LuScTa₂O₈ in C2 by PBE => bulk modulus 158 GPa
Ga₅AlN₆ in P31m by GFN1-xTB (tight binding) => volume 12.8 Å³ per atom
FeCoPt₂B₄ in Pm by LDA => mean distance from the Pt site to its 7 nearest neighbours 2.422 Å
TiCd₂ in P6₃/mmc by optB88-vdW => volume 19.9 Å³ per atom
WReSe₃Te in Imm2 by PBE+D3(BJ) => magnetic moment 0.09 μB per atom
La₂YTaO₇ in Cmmm, P = 2.5 GPa by PBEsol => lattice constant a 7.365 Å, lattice constant b 10.86 Å, lattice constant c 3.899 Å, density 7.022 g/cm³, mean distance to the nearest neighbour 2.132 Å, shortest distance from Y to its first shell of neighbours 2.357 Å
W₃MoS₂Se₆ in Pm, under uniaxial strain of +1.5% in the [010] direction by GFN1-xTB (tight binding) => volume 18.7 Å³ per atom
YScIn₂N₄ in R-3m, under uniaxial strain of -1.5% in the [11-20] direction by r2SCAN => lattice constant a 3.339 Å, lattice constant c 31.88 Å, density 6.860 g/cm³, mean distance to the nearest neighbour 2.309 Å, shortest distance from In to its first shell of neighbours 2.327 Å, longest distance from In to its first shell of neighbours 2.377 Å
AgZn in P4/mmm, started as Cmmm by WC => density of states within about 0.2 eV of the Fermi level 0.242 states/eV per atom
La₄Ni₃O₁₀ in I4/mmm by PBEsol => density of states within about 0.4 eV of the Fermi level 0.235 states/eV per atom, spin polarisation near the Fermi level -4.70 %
PbSrSn₂O₆ in P-6m2, P = 1.5 GPa by PET-OMat-S (machine-learned potential) => volume 15.4 Å³ per atom
rock-salt SnSe in Fm-3m, +1.5% biaxial strain in the (001) plane by LDA => energy relative to the unstrained cell 4.558 meV/atom, mean in-plane stress, positive in tension 2.304 GPa
GeSiS₂Se₂ in C2, under uniaxial strain of +0.5% in the [001] direction by HSE06@PBE => computed band gap 2.54 eV
B5P3As2 in R3m, +2% biaxial strain in the (0001) plane by GFN1-xTB (tight binding) => hole mass (harmonic mean over directions) 0.234 m_e, energy relative to the unstrained cell 12.13 meV/atom, mean in-plane stress, positive in tension 7.497 GPa
PtRu₆CuAl₈ in Pmmm by SevenNet-l3i5 (machine-learned potential) => formation energy -0.73 eV per atom
TiZrTe₄ in P2/m, under uniaxial strain of +2.4% in the [010] direction by r2SCAN => computed band gap 0.00 eV